Simulation summary

At the derived from AMSET without the carriers' screening of phonons (r²SCAN's bands fitted to HSE06's, with spin-orbit coupling), and from the phonons' Boltzmann equation (r²SCAN+rVV10) level, tetraindium tritelluride (In4Te3) (No. 58) shows a peak n-type ZT at 300 K with the calculated lattice thermal conductivity of 0.192.